Calculated properties

r²SCAN predicts that PtPd6Mg (Fm-3m) has a free-carrier plasma frequency of 5.69 eV, a root mean square (RMS) electron velocity on the Fermi surface of 3.84 ×10⁵ m/s and a λ × ρ0 of 6.90 ×10⁻¹⁶ Ω m². r²SCAN gives Y4SiN3 (P63/mmc) a free-carrier plasma frequency of 3.09 eV, a root mean square (RMS) electron velocity on the Fermi surface of 6.65 ×10⁵ m/s, a λ × ρ0 of 35.6 ×10⁻¹⁶ Ω m², a minimum unscreened plasma frequency of 1.33 eV, a maximum plasma energy ħω_p of 3.66 eV and a ρλ product along the best axis of 25.7 ×10⁻¹⁶ Ω m². r²SCAN gives Co2FeHfB (P4/mmm) a free-carrier plasma frequency of 2.43 eV, a root mean square (RMS) electron velocity on the Fermi surface of 2.26 ×10⁵ m/s, a λ × ρ0 of 22.6 ×10⁻¹⁶ Ω m², a minimum unscreened plasma frequency of 2.15 eV, a maximum plasma energy ħω_p of 2.91 eV and a ρλ product along the best axis of 17.2 ×10⁻¹⁶ Ω m². r²SCAN predicts that GaTi2ScN (P4/mmm) has a free-carrier plasma frequency of 2.97 eV, a root mean square (RMS) electron velocity on the Fermi surface of 2.80 ×10⁵ m/s, a λ × ρ0 of 16.7 ×10⁻¹⁶ Ω m², a minimum unscreened plasma frequency of 2.92 eV, a maximum plasma energy ħω_p of 3.07 eV and a ρλ product along the best axis of 16.7 ×10⁻¹⁶ Ω m². r²SCAN predicts that Zn17Ho2 (R-3m) has a free-carrier plasma frequency of 4.33 eV, a root mean square (RMS) electron velocity on the Fermi surface of 7.42 ×10⁵ m/s, a λ × ρ0 of 20.3 ×10⁻¹⁶ Ω m², a minimum unscreened plasma frequency of 4.28 eV, a maximum plasma energy ħω_p of 4.44 eV and a ρλ product along the best axis of 19.8 ×10⁻¹⁶ Ω m². r²SCAN gives α-Bi2Rh a free-carrier plasma frequency of 2.07 eV, a root mean square (RMS) electron velocity on the Fermi surface of 4.88 ×10⁵ m/s, a λ × ρ0 of 60.1 ×10⁻¹⁶ Ω m², a minimum unscreened plasma frequency of 1.35 eV, a maximum plasma energy ħω_p of 2.36 eV and a ρλ product along the best axis of 47.2 ×10⁻¹⁶ Ω m². r²SCAN gives Hf3PN6 (Cmc21) a free-carrier plasma frequency of 2.60 eV, a root mean square (RMS) electron velocity on the Fermi surface of 5.71 ×10⁵ m/s, a λ × ρ0 of 44.0 ×10⁻¹⁶ Ω m², a minimum unscreened plasma frequency of 0.39 eV, a maximum plasma energy ħω_p of 4.47 eV and a ρλ product along the best axis of 15.2 ×10⁻¹⁶ Ω m². r²SCAN predicts that ZnPtMg2 (Pmmn) has a free-carrier plasma frequency of 7.24 eV, a root mean square (RMS) electron velocity on the Fermi surface of 9.95 ×10⁵ m/s, a λ × ρ0 of 9.71 ×10⁻¹⁶ Ω m², a minimum unscreened plasma frequency of 6.73 eV, a maximum plasma energy ħω_p of 7.82 eV and a ρλ product along the best axis of 8.48 ×10⁻¹⁶ Ω m². r²SCAN predicts that Cu2NiSe4 (P-1) has a free-carrier plasma frequency of 3.88 eV, a root mean square (RMS) electron velocity on the Fermi surface of 4.58 ×10⁵ m/s, a λ × ρ0 of 16.2 ×10⁻¹⁶ Ω m², a minimum unscreened plasma frequency of 2.51 eV, a maximum plasma energy ħω_p of 5.03 eV and a ρλ product along the best axis of 10.3 ×10⁻¹⁶ Ω m². r²SCAN predicts that Ga2ZnPtCa (Imm2) has a free-carrier plasma frequency of 5.97 eV, a root mean square (RMS) electron velocity on the Fermi surface of 7.77 ×10⁵ m/s, a λ × ρ0 of 11.3 ×10⁻¹⁶ Ω m², a minimum unscreened plasma frequency of 5.68 eV, a maximum plasma energy ħω_p of 6.25 eV and a ρλ product along the best axis of 9.94 ×10⁻¹⁶ Ω m². r²SCAN predicts that In2YLa (P4/mmm) has a free-carrier plasma frequency of 3.49 eV, a root mean square (RMS) electron velocity on the Fermi surface of 5.25 ×10⁵ m/s, a λ × ρ0 of 24.1 ×10⁻¹⁶ Ω m², a minimum unscreened plasma frequency of 3.41 eV, a maximum plasma energy ħω_p of 3.54 eV and a ρλ product along the best axis of 23.3 ×10⁻¹⁶ Ω m². r²SCAN predicts that NdNi12B6 (Cmc21) has a free-carrier plasma frequency of 2.39 eV, a root mean square (RMS) electron velocity on the Fermi surface of 2.16 ×10⁵ m/s, a λ × ρ0 of 20.8 ×10⁻¹⁶ Ω m², a minimum unscreened plasma frequency of 1.51 eV, a maximum plasma energy ħω_p of 3.08 eV and a ρλ product along the best axis of 14.1 ×10⁻¹⁶ Ω m². r²SCAN gives CoHfSc2 (Pnma) a free-carrier plasma frequency of 2.08 eV, a root mean square (RMS) electron velocity on the Fermi surface of 1.84 ×10⁵ m/s, a λ × ρ0 of 22.9 ×10⁻¹⁶ Ω m², a minimum unscreened plasma frequency of 1.60 eV, a maximum plasma energy ħω_p of 2.54 eV and a ρλ product along the best axis of 16.3 ×10⁻¹⁶ Ω m². r²SCAN gives Sn2Al3CrY3 (P-62m) a free-carrier plasma frequency of 2.53 eV, a root mean square (RMS) electron velocity on the Fermi surface of 4.82 ×10⁵ m/s, a λ × ρ0 of 37.9 ×10⁻¹⁶ Ω m², a minimum unscreened plasma frequency of 2.37 eV, a maximum plasma energy ħω_p of 2.83 eV and a ρλ product along the best axis of 32.8 ×10⁻¹⁶ Ω m². r²SCAN predicts that CuCoZrHf (Amm2) has a free-carrier plasma frequency of 2.66 eV, a root mean square (RMS) electron velocity on the Fermi surface of 2.73 ×10⁵ m/s, a λ × ρ0 of 20.5 ×10⁻¹⁶ Ω m², a minimum unscreened plasma frequency of 2.45 eV, a maximum plasma energy ħω_p of 2.80 eV and a ρλ product along the best axis of 18.8 ×10⁻¹⁶ Ω m². r²SCAN gives Pt6Ni2Nb (C2/m) a free-carrier plasma frequency of 2.98 eV, a root mean square (RMS) electron velocity on the Fermi surface of 2.75 ×10⁵ m/s, a λ × ρ0 of 17.1 ×10⁻¹⁶ Ω m², a minimum unscreened plasma frequency of 2.59 eV, a maximum plasma energy ħω_p of 3.32 eV and a ρλ product along the best axis of 13.4 ×10⁻¹⁶ Ω m². r²SCAN predicts that Sr4Mg3Zn2 (C2/m) has a free-carrier plasma frequency of 3.24 eV, a root mean square (RMS) electron velocity on the Fermi surface of 4.40 ×10⁵ m/s, a λ × ρ0 of 22.8 ×10⁻¹⁶ Ω m², a minimum unscreened plasma frequency of 2.43 eV, a maximum plasma energy ħω_p of 4.26 eV and a ρλ product along the best axis of 14.8 ×10⁻¹⁶ Ω m². r²SCAN predicts that GaZnHf (Imma) has a free-carrier plasma frequency of 3.11 eV, a root mean square (RMS) electron velocity on the Fermi surface of 3.53 ×10⁵ m/s, a λ × ρ0 of 19.7 ×10⁻¹⁶ Ω m², a minimum unscreened plasma frequency of 3.07 eV, a maximum plasma energy ħω_p of 3.16 eV and a ρλ product along the best axis of 18.6 ×10⁻¹⁶ Ω m². r²SCAN+rVV10 gives AuSn2Se (R-3m) a free-carrier plasma frequency of 6.92 eV, a root mean square (RMS) electron velocity on the Fermi surface of 10.3 ×10⁵ m/s, a λ × ρ0 of 11.2 ×10⁻¹⁶ Ω m², a minimum unscreened plasma frequency of 6.69 eV, a maximum plasma energy ħω_p of 7.37 eV and a ρλ product along the best axis of 9.75 ×10⁻¹⁶ Ω m². r²SCAN gives Hf2Cu4ZnAl (P-3m1) a free-carrier plasma frequency of 3.57 eV, a root mean square (RMS) electron velocity on the Fermi surface of 4.51 ×10⁵ m/s, a λ × ρ0 of 19.1 ×10⁻¹⁶ Ω m², a minimum unscreened plasma frequency of 2.46 eV, a maximum plasma energy ħω_p of 4.01 eV and a ρλ product along the best axis of 16.0 ×10⁻¹⁶ Ω m². r²SCAN+U+rVV10 gives V3ICl7 (P3m1) a free-carrier plasma frequency of 0.47 eV, a root mean square (RMS) electron velocity on the Fermi surface of 0.90 ×10⁵ m/s, a λ × ρ0 of 216 ×10⁻¹⁶ Ω m², a minimum unscreened plasma frequency of 0.02 eV, a maximum plasma energy ħω_p of 0.57 eV and a ρλ product along the best axis of 144 ×10⁻¹⁶ Ω m². r²SCAN gives Sc3Ge2S (Immm) a free-carrier plasma frequency of 3.64 eV, a root mean square (RMS) electron velocity on the Fermi surface of 4.88 ×10⁵ m/s, a λ × ρ0 of 19.7 ×10⁻¹⁶ Ω m², a minimum unscreened plasma frequency of 2.60 eV, a maximum plasma energy ħω_p of 4.60 eV and a ρλ product along the best axis of 13.1 ×10⁻¹⁶ Ω m². r²SCAN gives CrMo3V4 (P4/mmm) a free-carrier plasma frequency of 6.28 eV, a root mean square (RMS) electron velocity on the Fermi surface of 5.10 ×10⁵ m/s, a λ × ρ0 of 7.17 ×10⁻¹⁶ Ω m², a minimum unscreened plasma frequency of 5.07 eV, a maximum plasma energy ħω_p of 6.81 eV and a ρλ product along the best axis of 6.04 ×10⁻¹⁶ Ω m². r²SCAN predicts that Sc2MgTiN (P4/mmm) has a free-carrier plasma frequency of 3.01 eV, a root mean square (RMS) electron velocity on the Fermi surface of 3.21 ×10⁵ m/s, a λ × ρ0 of 17.8 ×10⁻¹⁶ Ω m², a minimum unscreened plasma frequency of 2.92 eV, a maximum plasma energy ħω_p of 3.19 eV and a ρλ product along the best axis of 15.8 ×10⁻¹⁶ Ω m².